Simulation summary

We ran r2SCAN on trigonal NiEuIO6 (P312) and found that its volume is 12.8 Å³ per atom.
When hexagonal CrHfAs (P-62m) is calculated with r2SCAN, the volume is 16.3 Å³ per atom.
When orthorhombic TaRbTeO6 (Imma) is calculated with r2SCAN, the volume is 15.1 Å³ per atom.
When orthorhombic GaSc3B4 (Pmmm) is calculated with r2SCAN, the volume is 12.0 Å³ per atom.
We ran r²SCAN+rVV10 on trigonal Ca9Sb3N2 (P-3m1) and found that its volume is 24.8 Å³ per atom.
When monoclinic Al4Rh2La3 (C2/m) is calculated with r2SCAN, the volume is 22.9 Å³ per atom.
We ran r²SCAN+U on monoclinic OsCuNaO5 (C2/c) and found that its volume is 12.7 Å³ per atom.
We ran r²SCAN+rVV10 on rhombohedral Y2SiBr2 (R-3m) and found that its volume is 28.5 Å³ per atom.